According to DFT (r2SCAN), tetragonal Zr2VAlN [P4/mmm] has an average net Bader charge per Zr atom of 1.24 e, an average net Bader charge per V atom of 0.55 e, an average net Bader charge per Al atom of -1.05 e and an average net Bader charge per N atom of -1.98 e. According to DFT (r2SCAN), Ca3SbN [P63/mmc] has an average net Bader charge per Ca atom of 1.37 e, an average net Bader charge per Sb atom of -2.15 e and an average net Bader charge per N atom of -1.96 e. At the DFT (r2SCAN) level, BaSrCu2Se2F2 [P4mm] shows an average net Bader charge per Ba atom of 1.55 e, an average net Bader charge per Sr atom of 1.63 e, an average net Bader charge per Cu atom of 0.34 e, an average net Bader charge per Se atom of -1.07 e and an average net Bader charge per F atom of -0.86 e. According to DFT (r2SCAN), monoclinic Sc2NiPtAs2 [Pm] has an average net Bader charge per Sc atom of 1.61 e, an average net Bader charge per Ni atom of -0.57 e, an average net Bader charge per Pt atom of -1.21 e and an average net Bader charge per As atom of -0.72 e. At the r²SCAN+rVV10 level, monoclinic TlGeCl3 [P21/m] shows an average net Bader charge per Tl atom of 0.77 e, an average net Bader charge per Ge atom of 1.11 e and an average net Bader charge per Cl atom of -0.63 e. According to r²SCAN+rVV10, triclinic Li2PbPaCl8 [P-1] has an average net Bader charge per Li atom of 0.90 e, an average net Bader charge per Pb atom of 1.36 e, an average net Bader charge per Pa atom of 2.50 e and an average net Bader charge per Cl atom of -0.71 e. According to DFT (r2SCAN), orthorhombic Sn2IF3 [C2221] has an average net Bader charge per Sn atom of 1.50 e, an average net Bader charge per I atom of -0.63 e and an average net Bader charge per F atom of -0.79 e. At the DFT (r2SCAN) level, orthorhombic DyNiSi2 [Cmcm] shows an average net Bader charge per Dy atom of 1.59 e, an average net Bader charge per Ni atom of -1.00 e and an average net Bader charge per Si atom of -0.29 e. At the DFT (r2SCAN) level, rhombohedral Y2Cu2Zn15 [R-3m] shows an average net Bader charge per Y atom of 1.64 e, an average net Bader charge per Cu atom of -0.25 e and an average net Bader charge per Zn atom of -0.19 e. At the DFT (r2SCAN) level, ZrBeCd [Cmcm] shows an average net Bader charge per Zr atom of 1.21 e and an average net Bader charge per Cd atom of -0.60 e. At the DFT (r2SCAN) level, orthorhombic TiTaMn [Imma] shows an average net Bader charge per Ti atom of 1.21 e, an average net Bader charge per Ta atom of -0.35 e and an average net Bader charge per Mn atom of -0.86 e. At the DFT (r2SCAN) level, tetragonal TiIrPdAl [I-4m2] shows an average net Bader charge per Ti atom of 1.53 e, an average net Bader charge per Ir atom of -2.27 e, an average net Bader charge per Pd atom of -1.09 e and an average net Bader charge per Al atom of 1.83 e. According to DFT (r2SCAN), monoclinic Sr6Pd3Ga [P21/m] has an average net Bader charge per Sr atom of 1.17 e, an average net Bader charge per Pd atom of -1.84 e and an average net Bader charge per Ga atom of -1.49 e. According to r²SCAN+rVV10, monoclinic LaYC [C2/m] has an average net Bader charge per La atom of 1.08 e, an average net Bader charge per Y atom of 1.17 e and an average net Bader charge per C atom of -2.21 e. At the DFT (r2SCAN) level, tetragonal Ni5Cu2SiB2 [P4/mbm] shows an average net Bader charge per Ni atom of -0.11 e, an average net Bader charge per Cu atom of 0.30 e, an average net Bader charge per Si atom of 0.38 e and an average net Bader charge per B atom of -0.22 e. According to DFT (r2SCAN), monoclinic MnNi4Sn [C2/m] has an average net Bader charge per Mn atom of 0.65 e, an average net Bader charge per Ni atom of -0.25 e and an average net Bader charge per Sn atom of 0.36 e. According to DFT (r2SCAN), monoclinic Ag2Zn2Al3 [P21/c] has an average net Bader charge per Ag atom of -0.67 e, an average net Bader charge per Zn atom of -0.25 e and an average net Bader charge per Al atom of 0.61 e. At the r²SCAN+rVV10 level, rhombohedral Li2SrPbBr6 [R3] shows an average net Bader charge per Li atom of 0.91 e, an average net Bader charge per Sr atom of 1.60 e, an average net Bader charge per Pb atom of 1.23 e and an average net Bader charge per Br atom of -0.78 e. At the DFT (r2SCAN) level, armstrongite (CaZrSi6O15·2H2O) shows an average net Bader charge per Ca atom of 1.67 e, an average net Bader charge per Zr atom of 2.81 e, an average net Bader charge per H atom of 0.63 e, an average net Bader charge per Si atom of 3.35 e and an average net Bader charge per O atom of -1.59 e. According to r²SCAN+rVV10, triclinic HgAl2Te3S [P1] has an average net Bader charge per Hg atom of 0.25 e, an average net Bader charge per Al atom of 2.09 e, an average net Bader charge per Te atom of -1.01 e and an average net Bader charge per S atom of -1.41 e. According to r²SCAN+rVV10, monoclinic LiIn5I6 [C2/m] has an average net Bader charge per Li atom of 0.91 e, an average net Bader charge per In atom of 0.61 e and an average net Bader charge per I atom of -0.66 e. According to DFT (r2SCAN), monoclinic Ta2RhIrGe2 [Pm] has an average net Bader charge per Ta atom of 1.56 e, an average net Bader charge per Rh atom of -1.31 e, an average net Bader charge per Ir atom of -1.65 e and an average net Bader charge per Ge atom of -0.08 e. According to r²SCAN+U, trigonal Sr3Mn2RhO9 [P-3m1] has an average net Bader charge per Sr atom of 1.63 e, an average net Bader charge per Mn atom of 1.99 e, an average net Bader charge per Rh atom of 1.70 e and an average net Bader charge per O atom of -1.17 e. According to DFT (r2SCAN), orthorhombic V3SiN [Cmcm] has an average net Bader charge per V atom of 1.03 e, an average net Bader charge per Si atom of -1.35 e and an average net Bader charge per N atom of -1.73 e. At the DFT (r2SCAN) level, monoclinic ordered In0.25Ga0.75N [Cm] shows an average net Bader charge per In atom of 1.56 e, an average net Bader charge per Ga atom of 1.64 e and an average net Bader charge per N atom of -1.62 e. At the DFT (r2SCAN) level, orthorhombic CePtSn [Pnma] shows an average net Bader charge per Ce atom of 1.53 e, an average net Bader charge per Pt atom of -1.56 e and an average net Bader charge per Sn atom of 0.03 e. According to DFT (r2SCAN), tetragonal Pt8As [I4/mmm] has an average net Bader charge per Pt atom of -0.07 e and an average net Bader charge per As atom of 0.55 e. At the DFT (r2SCAN) level, trigonal Mg3PdCu2 [P-3m1] shows an average net Bader charge per Mg atom of 1.57 e, an average net Bader charge per Pd atom of -2.02 e and an average net Bader charge per Cu atom of -1.34 e. At the DFT (r2SCAN) level, monoclinic Ag2Pd3Se6 [C2/m] shows an average net Bader charge per Ag atom of 0.39 e, an average net Bader charge per Pd atom of 0.32 e and an average net Bader charge per Se atom of -0.29 e. According to DFT (r2SCAN), hexagonal HfCo3Si2 [P6/mmm] has an average net Bader charge per Hf atom of 1.82 e, an average net Bader charge per Co atom of -0.70 e and an average net Bader charge per Si atom of 0.14 e. At the r²SCAN+U level, rhombohedral Cd4CrPaO8 [R3m] shows an average net Bader charge per Cd atom of 1.27 e, an average net Bader charge per Cr atom of 1.87 e, an average net Bader charge per Pa atom of 2.93 e and an average net Bader charge per O atom of -1.23 e. According to DFT (r2SCAN), tetragonal Sc4Mg [I4/mmm] has an average net Bader charge per Mg atom of -0.73 e.